| formula | method | result |
|---|---|---|
| I-42d CuAlTe2(110) on Pm-3m BaSnO3(110) | r²SCAN+rVV10 | work of separation 1.41 J/m²; shortest distance across 1.76 Å; interface dipole 0.507 eV |
| Cmcm Zr3AlN(010) on Fm-3m Cu(111), fit 2 | r²SCAN+rVV10 | work of separation 3.61 J/m²; shortest distance across 2.51 Å; contact potential -0.974 eV |
| CuGaTe₂(110) (I4̄2d) on CsS(101) (Immm), lattice match 2 | r²SCAN+rVV10 | work of separation 0.467 J/m²; shortest distance across 2.30 Å; interface dipole 2.23 eV |
| CoSn₂(110) (I4/mcm) on YAg(110) (Pm3̄m) | r²SCAN+rVV10 | work of separation 2.47 J/m²; shortest distance across 2.66 Å; contact potential 1.12 eV |
| P63/mcm Ti5Si3(10-10) on Fm-3m PtIn2(110) | r²SCAN+rVV10 | work of separation 2.98 J/m²; shortest distance across 2.37 Å; contact potential -0.722 eV |
| P63/mmc MoTe2(0001) on P42/mnm TiO2(100), fit 2 | r²SCAN+rVV10 | work of separation 0.301 J/m²; shortest distance across 3.30 Å; interface dipole -0.614 eV |
| Ti₃AlN(100) (Pm3̄m) on Ru(101̄0) (P6₃/mmc) | r²SCAN+rVV10 | work of separation 4.70 J/m²; shortest distance across 2.35 Å; contact potential -0.799 eV |
| GeTe(111) (Fm3̄m) on SnS₂(0001) (P3̄m1) | r²SCAN+rVV10 | work of separation 0.279 J/m²; shortest distance across 2.78 Å; interface dipole -0.552 eV |